Calculated properties

Crystal; Symmetry; System; Functional; Remark; Surface formation energy [J m⁻²]
Ta2NbMo8; C2/m; (001) surface, 6.8 Å film; PET-OMat-S (machine-learned potential); -; 3.11
scheelite-type ReNaO4(001) surface; -; 5.8 Å thin film; SevenNet-l3i5 (machine-learned potential); -; 0.16
CuTiHf(110) surface; P4/nmm, No. 129; 6.5 Å thin film; DFT-LDA; doubtful: it includes the strain energy of another functional's geometry; 2.42
eta-Mn3N2(110) surface; I4/mmm, No. 139; 5.9 Å thin film; HSE06 hybrid DFT; "not the ground state; doubtful: it includes the strain energy of another functional's geometry"; 0.57
Sn2Zn2La3(010) surface; Immm, No. 71; 9.0 Å thin film; WC; doubtful: it includes the strain energy of another functional's geometry; 1.25
BiAg5Mg4(110) surface; P4/mmm, No. 123; 7.1 Å thin film; r2SCAN+D4+SOC; doubtful: it includes the strain energy of another functional's geometry; 0.82
Pt3Rh(11-20) surface; R-3m, No. 166; 6.9 Å thin film; DFT (PBEsol); -; 2.39
SnInCu(100) surface; P4/nmm, No. 129; 4.5 Å thin film; DFT (PBEsol); -; 0.70
RuRh5Al6; Immm; (001) surface, 12.6 Å film; r2SCAN meta-GGA; -; 2.24
Rh3MnSc2(100) surface; Cmmm, No. 65; 4.4 Å thin film; HSEsol; doubtful: it includes the strain energy of another functional's geometry; 1.94
Al2Zn2Pd3(0001) surface; R-3m, No. 166; 6.8 Å thin film; r2SCAN meta-GGA; -; 1.25
WFe2Al; P4/mmm; (110) surface, 12.1 Å film; DFT (PBEsol); -; 2.76